Computed values

At the DFT (PBEsol) level, ScPt2Si [#63] shows a bulk modulus B_0 of 193 GPa.